r2SCAN+rVV10 shifted to the HSE06 gap run on UBi₂Rb₂S₆ (space group C2/m) finished: calculated onset–gap separation (E_onset − E_gap) = 0.52 eV, energy at which direct absorption first reaches 10 per micrometre = 4.51 eV, α at 589 nm (direct transitions only) = 0.00 per μm, limiting efficiency of a 0.5-micrometre-thick solar cell based on the direct absorption spectrum = 2.7 %
r2SCAN+rVV10 shifted to the HSE06 gap run on Tl₂SeBr₄Cl₂ (space group I4/mmm) finished: calculated onset–gap separation (E_onset − E_gap) = 0.31 eV, energy at which direct absorption first reaches 10 per micrometre = 2.82 eV, α at 589 nm (direct transitions only) = 0.00 per μm, limiting efficiency of a 0.5-micrometre-thick solar cell based on the direct absorption spectrum = 7.6 %
r2SCAN shifted to the HSE06 gap+SOC run on ScTlTe₂ (space group P6₃/mmc) finished: calculated onset–gap separation (E_onset − E_gap) = 1.30 eV, energy at which direct absorption first reaches 10 per micrometre = 2.24 eV, α at 589 nm (direct transitions only) = 7.6 per μm, limiting efficiency of a 0.5-micrometre-thick solar cell based on the direct absorption spectrum = 1.5 %
r2SCAN shifted to the HSE06 gap run on Ag₈SeCl₆ (space group R3̄) finished: calculated onset–gap separation (E_onset − E_gap) = 0.33 eV, energy at which direct absorption first reaches 10 per micrometre = 3.29 eV, α at 589 nm (direct transitions only) = 2.1 per μm, limiting efficiency of a 0.5-micrometre-thick solar cell based on the direct absorption spectrum = 20.0 %
r2SCAN shifted to the HSE06 gap run on InGaS2 (space group I4/mcm) finished: calculated onset–gap separation (E_onset − E_gap) = 1.05 eV, energy at which direct absorption first reaches 10 per micrometre = 1.60 eV, α at 589 nm (direct transitions only) = 16 per μm, limiting efficiency of a 0.5-micrometre-thick solar cell based on the direct absorption spectrum = 5.2 %
r2SCAN+rVV10 shifted to the HSE06 gap run on ZrCa₂Se₄ (space group Pbam) finished: calculated onset–gap separation (E_onset − E_gap) = 0.40 eV, energy at which direct absorption first reaches 10 per micrometre = 2.80 eV, α at 589 nm (direct transitions only) = 3.8 per μm, limiting efficiency of a 0.5-micrometre-thick solar cell based on the direct absorption spectrum = 20.0 %
r2SCAN shifted to the HSE06 gap+SOC run on PbS (space group P63/mmc) finished: calculated onset–gap separation (E_onset − E_gap) = 0.04 eV, energy at which direct absorption first reaches 10 per micrometre = 1.92 eV, limiting efficiency of a 0.5-micrometre-thick solar cell based on the direct absorption spectrum = 31.8 %
r2SCAN+rVV10 shifted to the HSE06 gap run on Rb2SrCeBr8 (space group P2/m) finished: calculated onset–gap separation (E_onset − E_gap) = 0.15 eV, energy at which direct absorption first reaches 10 per micrometre = 2.28 eV, α at 589 nm (direct transitions only) = 2.5 per μm, limiting efficiency of a 0.5-micrometre-thick solar cell based on the direct absorption spectrum = 19.6 %